Calculations on orthorhombic AlTi3C (Cmcm, No. 63) with r2SCAN yield an avg. Bader vol. (Ti) of 11.5 Å³, an avg. Bader vol. (Al) of 23.4 Å³ and an avg. Bader vol. (C) of 13.7 Å³.
With r2SCAN+rVV10, we obtain for PbMgSn2Br8 (P2/m) an avg. Bader vol. (Pb) of 25.5 Å³, an avg. Bader vol. (Mg) of 6.1 Å³, an avg. Bader vol. (Sn) of 23.5 Å³ and an avg. Bader vol. (Br) of 38.6 Å³.
With r2SCAN+rVV10, we obtain for monoclinic C12H14CaN4O8 (C2/c, No. 15) an avg. Bader vol. (Ca) of 11.6 Å³, an avg. Bader vol. (C) of 9.8 Å³, an avg. Bader vol. (O) of 15.6 Å³, an avg. Bader vol. (N) of 10.5 Å³ and an avg. Bader vol. (H) of 5.7 Å³.
Calculations on LiSi2BO6 (Ibam) with r2SCAN yield an avg. Bader vol. (Li) of 3.4 Å³, an avg. Bader vol. (Si) of 2.7 Å³, an avg. Bader vol. (B) of 1.1 Å³ and an avg. Bader vol. (O) of 17.2 Å³.
Calculations on tetragonal Ga3Au4AgLa2 (P-4m2, No. 115) with r2SCAN yield an avg. Bader vol. (La) of 22.8 Å³, an avg. Bader vol. (Ag) of 19.3 Å³, an avg. Bader vol. (Au) of 25.1 Å³ and an avg. Bader vol. (Ga) of 16.0 Å³.
With r2SCAN+rVV10, we obtain for orthorhombic ZnSr2As2 (Cmc21, No. 36) an avg. Bader vol. (Sr) of 20.2 Å³, an avg. Bader vol. (Zn) of 17.3 Å³ and an avg. Bader vol. (As) of 38.2 Å³.
With r2SCAN, we obtain for rhombohedral Zr2Mg (R-3m, No. 166) an avg. Bader vol. (Mg) of 12.0 Å³ and an avg. Bader vol. (Zr) of 29.3 Å³.
With r2SCAN, we obtain for tetragonal FeW4Ta5 (P4/mmm, No. 123) an avg. Bader vol. (Ta) of 14.8 Å³, an avg. Bader vol. (W) of 18.7 Å³ and an avg. Bader vol. (Fe) of 14.8 Å³.
With r2SCAN, we obtain for orthorhombic Ta5Hf (Cmmm, No. 65) an avg. Bader vol. (Hf) of 15.6 Å³ and an avg. Bader vol. (Ta) of 19.3 Å³.
Calculations on ZnRuO4 (P2/c) with r2SCAN yield an avg. Bader vol. (Zn) of 8.5 Å³, an avg. Bader vol. (Ru) of 9.5 Å³ and an avg. Bader vol. (O) of 11.4 Å³.
Calculations on Ti3NbS6 (R-3) with r2SCAN yield an avg. Bader vol. (Ti) of 9.2 Å³, an avg. Bader vol. (Nb) of 13.5 Å³ and an avg. Bader vol. (S) of 23.4 Å³.
Calculations on monoclinic CoNi2Te3 (P21/m, No. 11) with r2SCAN+rVV10 yield an avg. Bader vol. (Ni) of 12.4 Å³, an avg. Bader vol. (Co) of 12.0 Å³ and an avg. Bader vol. (Te) of 29.3 Å³.
With r2SCAN+rVV10, we obtain for monoclinic TaFeSe3 (P21/m, No. 11) an avg. Bader vol. (Fe) of 12.2 Å³, an avg. Bader vol. (Ta) of 13.4 Å³ and an avg. Bader vol. (Se) of 27.9 Å³.
With r2SCAN+rVV10, we obtain for K2Yb2BiSb (P4mm) an avg. Bader vol. (K) of 26.6 Å³, an avg. Bader vol. (Yb) of 21.9 Å³, an avg. Bader vol. (Bi) of 67.2 Å³ and an avg. Bader vol. (Sb) of 65.2 Å³.
Calculations on monoclinic AlAuS2 (C2, No. 5) with r2SCAN yield an avg. Bader vol. (Au) of 25.0 Å³, an avg. Bader vol. (Al) of 5.3 Å³ and an avg. Bader vol. (S) of 29.9 Å³.
Calculations on tetragonal In4Pd (P4/mmm, No. 123) with r2SCAN yield an avg. Bader vol. (Pd) of 21.6 Å³ and an avg. Bader vol. (In) of 25.5 Å³.
With r2SCAN, we obtain for Sr12Pd6Bi (Im-3) an avg. Bader vol. (Sr) of 26.4 Å³, an avg. Bader vol. (Pd) of 41.0 Å³ and an avg. Bader vol. (Bi) of 74.8 Å³.
With r2SCAN+rVV10, we obtain for monoclinic C13H18BrNO2 (P21, No. 4) an avg. Bader vol. (C) of 9.0 Å³, an avg. Bader vol. (H) of 5.7 Å³, an avg. Bader vol. (O) of 17.7 Å³, an avg. Bader vol. (N) of 10.5 Å³ and an avg. Bader vol. (Br) of 41.5 Å³.
Calculations on monoclinic InKRb2Br6 (P21/c, No. 14) with r2SCAN+rVV10 yield an avg. Bader vol. (Rb) of 29.4 Å³, an avg. Bader vol. (K) of 20.8 Å³, an avg. Bader vol. (In) of 15.1 Å³ and an avg. Bader vol. (Br) of 42.2 Å³.
With r2SCAN+rVV10, we obtain for orthorhombic InK2CsAs2 (Ibam, No. 72) an avg. Bader vol. (Cs) of 41.6 Å³, an avg. Bader vol. (K) of 26.0 Å³, an avg. Bader vol. (In) of 22.7 Å³ and an avg. Bader vol. (As) of 49.1 Å³.
Calculations on monoclinic BiTm2K3Se6 (C2/m, No. 12) with r2SCAN+rVV10 yield an avg. Bader vol. (K) of 21.2 Å³, an avg. Bader vol. (Tm) of 15.4 Å³, an avg. Bader vol. (Bi) of 23.4 Å³ and an avg. Bader vol. (Se) of 37.2 Å³.
Calculations on hexagonal Ga2CoZr6H10 (P-62c, No. 190) with r2SCAN yield an avg. Bader vol. (Zr) of 14.4 Å³, an avg. Bader vol. (Co) of 11.8 Å³, an avg. Bader vol. (Ga) of 23.4 Å³ and an avg. Bader vol. (H) of 5.4 Å³.
Calculations on tetragonal YbAtF (P4/nmm, No. 129) with r2SCAN+rVV10 yield an avg. Bader vol. (Yb) of 16.2 Å³, an avg. Bader vol. (At) of 47.0 Å³ and an avg. Bader vol. (F) of 12.7 Å³.
With r2SCAN+rVV10, we obtain for La5Ge2Bi2 (Cmce) an avg. Bader vol. (La) of 25.6 Å³, an avg. Bader vol. (Ge) of 34.1 Å³ and an avg. Bader vol. (Bi) of 46.3 Å³.
With r2SCAN+U, we obtain for monoclinic CrPbF5 (C2/c, No. 15) an avg. Bader vol. (Pb) of 22.2 Å³, an avg. Bader vol. (Cr) of 7.6 Å³ and an avg. Bader vol. (F) of 15.4 Å³.
Calculations on half-Heusler RuZrSb with r2SCAN yield an avg. Bader vol. (Zr) of 15.1 Å³, an avg. Bader vol. (Ru) of 22.1 Å³ and an avg. Bader vol. (Sb) of 25.8 Å³.
With r2SCAN, we obtain for LiSrScF6 (P-31c) an avg. Bader vol. (Li) of 2.9 Å³, an avg. Bader vol. (Sr) of 17.6 Å³, an avg. Bader vol. (Sc) of 8.1 Å³ and an avg. Bader vol. (F) of 16.3 Å³.
Calculations on hexagonal In3RuY10 (P63/mmc, No. 194) with r2SCAN yield an avg. Bader vol. (Y) of 22.9 Å³, an avg. Bader vol. (Ru) of 40.8 Å³ and an avg. Bader vol. (In) of 41.2 Å³.
With r2SCAN, we obtain for monoclinic Zn2Ru2Y2C (C2/m, No. 12) an avg. Bader vol. (Y) of 15.5 Å³, an avg. Bader vol. (Ru) of 19.8 Å³, an avg. Bader vol. (Zn) of 19.1 Å³ and an avg. Bader vol. (C) of 12.3 Å³.
Calculations on orthorhombic potassium pentachlorooxomolybdate(V) (K2MoOCl5) (Pnma, No. 62) with r2SCAN+U+rVV10 yield an avg. Bader vol. (K) of 20.8 Å³, an avg. Bader vol. (Mo) of 11.3 Å³, an avg. Bader vol. (O) of 17.2 Å³ and an avg. Bader vol. (Cl) of 29.7 Å³.
Calculations on tetragonal Sr4SiP4 (P42/nmc, No. 137) with r2SCAN+rVV10 yield an avg. Bader vol. (Sr) of 20.0 Å³, an avg. Bader vol. (Si) of 9.3 Å³ and an avg. Bader vol. (P) of 37.3 Å³.
Calculations on LaNi4Rh (Cmmm) with r2SCAN yield an avg. Bader vol. (La) of 19.2 Å³, an avg. Bader vol. (Ni) of 12.6 Å³ and an avg. Bader vol. (Rh) of 18.3 Å³.